As1 Ba3 O8 P1 (space group No. 160), +3% strain applied along the [0001] axis; GGA-PBE; calculated band-gap energy 4.06 eV